| formula | theory | remark | log10 of the doping limit per cm³ |
|---|---|---|---|
| 900 °C-grown ZnTe + 35% CdTe alloy (anion share 0, As dopant at 10^17 atoms/cm³) | HSE (33% exact exchange) defect energies in mass action | in holes, at the solubility limit | 19.01 |